## Ba3Sc2ZrSO8 in C2/m
PBEsol results
aggregate shear-wave velocity VS: 3.287 km s⁻¹
Debye temperature from elastic constants: 439.7 K

## CaVNiAs2 (calcium vanadium nickel arsenide) in I-4m2
r2SCAN results
aggregate shear-wave velocity VS: 2.118 km s⁻¹
Debye temperature from elastic constants: 268.4 K

## Hg4MgZnSe4Te2 in C222
PBEsol results
aggregate shear-wave velocity VS: 1.472 km s⁻¹
Debye temperature from elastic constants: 160.7 K

## Sr2ZnCdO2S2 in Cm
PBEsol results
aggregate shear-wave velocity VS: 2.466 km s⁻¹
Debye temperature from elastic constants: 301.0 K

## InAl3P3As in Pmm2
r2SCAN results
aggregate shear-wave velocity VS: 3.655 km s⁻¹
Debye temperature from elastic constants: 430.2 K

## RuRh in P4/mmm
PBEsol results
aggregate shear-wave velocity VS: 4.006 km s⁻¹
Debye temperature from elastic constants: 556.7 K

## Cd3PCl3 in Pm
PBEsol results
aggregate shear-wave velocity VS: 1.369 km s⁻¹
Debye temperature from elastic constants: 146.9 K

## Mo6GaGe (molybdenum gallium germanide) in Pm-3
PET-OMAD-S (machine-learned potential) results
aggregate shear-wave velocity VS: 3.491 km s⁻¹
Debye temperature from elastic constants: 471.6 K

## Y4PbGe7 in Cm
MACE-MPA-0 (machine-learned potential) results
aggregate shear-wave velocity VS: 2.147 km s⁻¹
Debye temperature from elastic constants: 250.9 K

## Cd4Mg2Se5Te in Cm
PBEsol results
aggregate shear-wave velocity VS: 1.684 km s⁻¹
Debye temperature from elastic constants: 184.9 K

## AlPSSe3 in P1
PBEsol results
aggregate shear-wave velocity VS: 1.966 km s⁻¹
Debye temperature from elastic constants: 223.0 K

## FeNiSi2 (iron nickel silicide) in P4/mmm
HSE06 results
aggregate shear-wave velocity VS: 2.386 km s⁻¹
Debye temperature from elastic constants: 364.5 K